Calculated properties

| Crystal | Symmetry | Theory | Result |
|---|---|---|---|
| Sr2Pd6SiSb | C2/m, no. 12 | r2SCAN | nearest-neighbour Pd–Si distance 2.38 Å; nearest-neighbour Pd–Sb distance 2.64 Å; nearest-neighbour Sr–Pd distance 3.13 Å |
| Pa6CCl15 | I4mm, no. 107 | r²SCAN+rVV10 | nearest-neighbour Pa–C distance 2.49 Å; nearest-neighbour Pa–Cl distance 2.69 Å |